DFT results

Crystal; Symmetry; System; Functional; Result
Ti2TaNbN4; I4/mmm; (100) surface, 4.3 Å film; r²SCAN; "mean distance to the nearest neighbour 2.105 Å; distance between the film's outermost nuclei 2.542 Å; shortest distance between two atoms 2.076 Å"
CuCo3; R-3m; (11-20) facet, 4.9 Å film; r²SCAN; "mean distance to the nearest neighbour 2.373 Å; distance between the film's outermost nuclei 3.627 Å; shortest distance between two atoms 2.337 Å"
chromium diphosphide (CrP2); C2/m; (100) facet, 10.6 Å film; r²SCAN; "mean distance to the nearest neighbour 2.304 Å; distance between the film's outermost nuclei 8.919 Å; shortest distance between two atoms 2.229 Å"
ordered BaS0.2Se0.8; Immm; (100) facet, 4.6 Å film; HSE; "mean distance to the nearest neighbour 3.087 Å; distance between the film's outermost nuclei 8.183 Å; shortest distance between two atoms 2.996 Å"
Ag3Pd5; Fmmm; (110) facet, 6.8 Å film; r²SCAN; "mean distance to the nearest neighbour 2.746 Å; distance between the film's outermost nuclei 4.722 Å; shortest distance between two atoms 2.721 Å"
Ti3Co2Ga3; P-62m; (10-10) surface, 22.8 Å film; r²SCAN; "mean distance to the nearest neighbour 2.494 Å; distance between the film's outermost nuclei 21.71 Å; shortest distance between two atoms 2.335 Å"
SrBa2Sb2; P-3m1; (10-11) facet, 12.3 Å film; r²SCAN; "mean distance to the nearest neighbour 3.461 Å; distance between the film's outermost nuclei 11.15 Å; shortest distance between two atoms 3.415 Å"
PbCuY; P6_3mc; (10-10) facet, 3.9 Å film; r²SCAN; "mean distance to the nearest neighbour 2.717 Å; distance between the film's outermost nuclei 2.809 Å; shortest distance between two atoms 2.605 Å"
scandium(III) selenide (Sc2Se3); Fddd; (001) facet, 17.1 Å film; HSE; "mean distance to the nearest neighbour 2.646 Å; distance between the film's outermost nuclei 15.43 Å; shortest distance between two atoms 2.560 Å"
Ni2Al5; C2/c; (001) surface, 6.6 Å film; GGA-PBEsol; "mean distance to the nearest neighbour 2.389 Å; distance between the film's outermost nuclei 4.910 Å; shortest distance between two atoms 2.292 Å"
chalcopyrite CuBSe2; I-42d; (110) facet, 3.7 Å film; HSE; "mean distance to the nearest neighbour 2.046 Å; distance between the film's outermost nuclei 3.044 Å; shortest distance between two atoms 1.939 Å"
ZnNi4Sc5; P4/mmm; (101) facet, 12.4 Å film; r²SCAN; "mean distance to the nearest neighbour 2.647 Å; distance between the film's outermost nuclei 11.81 Å; shortest distance between two atoms 2.517 Å"
ScAgGa; -; (100) film, about 9 Å thick ({11-20} on the underlying hexagonal axes), with Mg for the outermost Ag; GGA-PBEsol; "mean distance to the nearest neighbour 2.727 Å; height between the outermost atoms 7.464 Å; distance from a replaced site to the nearest atom of the rest of the film 2.796 Å"
BiSn2Ga2; P4/mbm; (100) facet, 4.3 Å film; r²SCAN; "mean distance to the nearest neighbour 2.956 Å; distance between the film's outermost nuclei 3.178 Å; shortest distance between two atoms 2.942 Å"
BiCaS2Br; C2/m; (010) facet, 6.0 Å film; HSE; "mean distance to the nearest neighbour 2.647 Å; distance between the film's outermost nuclei 4.142 Å; shortest distance between two atoms 2.369 Å"
TiNbC; R3m; (11-20) surface, 6.2 Å film; r²SCAN; "mean distance to the nearest neighbour 2.082 Å; distance between the film's outermost nuclei 4.620 Å; shortest distance between two atoms 2.025 Å"
ordered Mg0.4Zn0.6S; I-4m2; (100) facet, 5.8 Å film; HSE; "mean distance to the nearest neighbour 2.325 Å; distance between the film's outermost nuclei 4.109 Å; shortest distance between two atoms 2.275 Å"
AlNiSc; P-62m; (10-10) facet, 5.9 Å film; r²SCAN; "mean distance to the nearest neighbour 2.501 Å; distance between the film's outermost nuclei 4.500 Å; shortest distance between two atoms 2.389 Å"
Ga3Zn6Sr2; P-62m; (10-10) facet, 20.0 Å film; r²SCAN; "mean distance to the nearest neighbour 2.665 Å; distance between the film's outermost nuclei 18.44 Å; shortest distance between two atoms 2.506 Å"
RhCaP; P2_13; (001) facet, 6.1 Å film; r²SCAN; "mean distance to the nearest neighbour 2.405 Å; distance between the film's outermost nuclei 5.002 Å; shortest distance between two atoms 2.174 Å"
Y4SnTe4; C2/m; (010) surface, 8.6 Å film; r²SCAN; "mean distance to the nearest neighbour 2.980 Å; distance between the film's outermost nuclei 7.049 Å; shortest distance between two atoms 2.921 Å"
BiCuS2; Fdd2; (100) facet, 5.7 Å film; GGA-PBEsol; "mean distance to the nearest neighbour 2.345 Å; distance between the film's outermost nuclei 3.995 Å; shortest distance between two atoms 2.230 Å"
ZrSeTe; P6_3mc; two-dimensional crystal, 3 layers; r2SCAN+D3(BJ); "mean distance to the nearest neighbour 2.760 Å; height between the outermost atoms 16.55 Å; mean spacing of the layers 6.614 Å"
PtCoIr2; R3m; (11-20) facet, 5.4 Å film; GGA-PBEsol; "mean distance to the nearest neighbour 2.462 Å; distance between the film's outermost nuclei 3.988 Å; shortest distance between two atoms 2.397 Å"